DFT (PBEsol) gives GeSn4SeTe4 [I4mm, tetragonal] (remark: doubtful: the cells may differ in a second way, such as a distortion that only some of them made, so their differences needn't come from the stated change) a lowest zone-center optical phonon frequency (negative if imaginary) of -72.17 cm-1.

PET-OMAD-S (machine-learned potential) predicts that CuSnBi [F-43m, cubic] has a lowest zone-center optical phonon frequency (negative if imaginary) of 86.54 cm-1.

r2SCAN meta-GGA predicts that GaAl2N3 [I-4m2, tetragonal] (+0.8% strain applied along the [100] axis) has a lowest zone-center optical phonon frequency (negative if imaginary) of 225.2 cm-1, an isotropic average of the lattice thermal conductivity tensor at 300 K of 126.4 W/(m·K), a κ_L perpendicular to c at 300 K of 148.2 W/(m·K) and a lattice thermal conductivity (κ_xx + κ_yy + κ_zz)/3 at 300 K with one isotope per element of 132.6 W/(m·K).

DFT (PBEsol) predicts that Mn2Ru4Al3In3 [I4/mmm, tetragonal] (keeping the Mn2Fe4Al3In3 lattice) (remark: doubtful: it relaxed to a cell whose proportions differ from the given one's by over 8%) has a lowest zone-center optical phonon frequency (negative if imaginary) of 87.20 cm-1.

DFT (PBEsol) gives HfPtGa [P6_3/mmc, hexagonal] a lowest zone-center optical phonon frequency (negative if imaginary) of 52.84 cm-1.

r2SCAN meta-GGA predicts that Sr4Sb2O [I4mm] (-1.2% biaxial strain in the (001) plane) has a lowest zone-center optical phonon frequency (negative if imaginary) of 69.35 cm-1, a mean high-frequency relative permittivity of 7.183 and a polarization-averaged long-wavelength refractive index of 2.680.

HSE06 hybrid DFT predicts that Sc4Sb3S [Cmmm, orthorhombic] has a lowest zone-center optical phonon frequency (negative if imaginary) of 75.28 cm-1.

DFT-LDA gives K2Te5 [C2/m, monoclinic] a lowest zone-center optical phonon frequency (negative if imaginary) of 43.38 cm-1.

PET-OMat-S (machine-learned potential) gives Mg2Zn3CdS2Se4 [P1, triclinic] (-4.5% (100) biaxial strain) a lowest zone-center optical phonon frequency (negative if imaginary) of 47.00 cm-1.

HSE06 hybrid DFT gives MgZn3Se4 [R3m, rhombohedral] a lowest zone-center optical phonon frequency (negative if imaginary) of 40.78 cm-1.

DFT (PBEsol) predicts that Hf2AlC [R3m, rhombohedral] (keeping the Hf2GaC lattice) has a lowest zone-center optical phonon frequency (negative if imaginary) of 144.1 cm-1.

r2SCAN meta-GGA gives B2NP [Pmn2_1, orthorhombic] (pressure: 9 GPa) a lowest zone-center optical phonon frequency (negative if imaginary) of 232.0 cm-1.

PET-OMAD-S+D3(BJ) (machine-learned potential) gives InGa5Te3Se3 [Cm, monoclinic] (+2% strain applied along the [010] axis) a lowest zone-center optical phonon frequency (negative if imaginary) of 40.49 cm-1.

r2SCAN meta-GGA predicts that NbMo2CrO6 [R3, rhombohedral] (remark: doubtful) has a lowest zone-center optical phonon frequency (negative if imaginary) of 103.9 cm-1.

GFN1-xTB (tight binding) gives Ge3Si3C2 [Pmm2] a lowest zone-center optical phonon frequency (negative if imaginary) of 78.26 cm-1.

HISS predicts that VMnAl [I4mm] has a lowest zone-center optical phonon frequency (negative if imaginary) of 281.2 cm-1.

r2SCAN meta-GGA predicts that Ga2AlN3 [P3m1, trigonal] (pressure: 20 GPa) has a lowest zone-center optical phonon frequency (negative if imaginary) of 121.1 cm-1, an isotropic average of the lattice thermal conductivity tensor at 300 K of 202.0 W/(m·K), a κ_L perpendicular to c at 300 K of 224.0 W/(m·K), a lattice thermal conductivity κ_L along c at 300 K of 157.8 W/(m·K) and a lattice thermal conductivity (κ_xx + κ_yy + κ_zz)/3 at 300 K with one isotope per element of 231.6 W/(m·K).

BEEF-vdW predicts that NbPt3 [Pm-3m, cubic] (ε_biax = +1% in the (001) plane, all other strains zero) has a lowest zone-center optical phonon frequency (negative if imaginary) of 90.27 cm-1.

DFT (PBEsol) gives Ca2PBr [R-3m, rhombohedral] a lowest zone-center optical phonon frequency (negative if imaginary) of 77.02 cm-1, a mean high-frequency relative permittivity of 5.904, an orientation-averaged linear thermal expansion coefficient α_L(300 K) of 20.31 10⁻⁶/K, a basal-plane linear expansion coefficient α_⊥ at 300 K of 16.95 10⁻⁶/K, a linear thermal expansivity along c at 300 K of 27.03 10⁻⁶/K and a Grüneisen parameter at 300 K of 1.543.

DFT (PBEsol) gives InGaPSb [R3m, rhombohedral] (+1.2% strain applied along the [0001] axis) a lowest zone-center optical phonon frequency (negative if imaginary) of 32.35 cm-1.

PET-OMat-S (machine-learned potential) predicts that InAl3AsSb3 [R3m, rhombohedral] has a lowest zone-center optical phonon frequency (negative if imaginary) of 50.25 cm-1.

DFT (PBEsol) predicts that Fe4BiAs [Imma, orthorhombic] has a lowest zone-center optical phonon frequency (negative if imaginary) of 69.63 cm-1.

PET-OMat-S (machine-learned potential) gives HfNbVN3 [P312, trigonal] a lowest zone-center optical phonon frequency (negative if imaginary) of 122.2 cm-1.

DFT (PBEsol) gives rubidium tantalate [Cmmm, orthorhombic] a lowest zone-center optical phonon frequency (negative if imaginary) of 52.87 cm-1.

r2SCAN meta-GGA predicts that SnSi2CGe2 [Imm2] has a lowest zone-center optical phonon frequency (negative if imaginary) of 49.77 cm-1.

r2SCAN+rVV10 gives tin(II) oxide [Pmn2_1, orthorhombic] (-1% (001) biaxial strain) a lowest zone-center optical phonon frequency (negative if imaginary) of 102.4 cm-1.

HSE06 hybrid DFT predicts that Sc2RhNi [P4/mmm] has a lowest zone-center optical phonon frequency (negative if imaginary) of 130.9 cm-1.

PET-MAD-S 1.6 (machine-learned potential) gives RuCuAl4 [P4/mcc, tetragonal] (remark: doubtful) a lowest zone-center optical phonon frequency (negative if imaginary) of 61.62 cm-1.

DFT (PBEsol) predicts that Al5AsSb4 [R3m, rhombohedral] (pressure: 3 GPa) has a lowest zone-center optical phonon frequency (negative if imaginary) of 35.25 cm-1.

DFT (PBEsol) predicts that Pb3Sn2S4Se [R3m] (-0.8% biaxial strain in the (0001) plane) has a lowest zone-center optical phonon frequency (negative if imaginary) of 35.36 cm-1.

DFT (PBEsol) predicts that Rb4AgH5 [R-3m, rhombohedral] (keeping the Rb4KH5 lattice) has a lowest zone-center optical phonon frequency (negative if imaginary) of -550.6 cm-1, a mean high-frequency relative permittivity of 4.952 and a polarization-averaged long-wavelength refractive index of 2.225.

r2SCAN meta-GGA predicts that Li2PbGeS4 [I-42m, tetragonal] (+2.4% [001] uniaxial strain, lateral dimensions fixed) has a lowest zone-center optical phonon frequency (negative if imaginary) of -29.61 cm-1, a mean high-frequency relative permittivity of 6.612, a polarization-averaged long-wavelength refractive index of 2.571 and a Δn (n_e − n_o) of -0.015.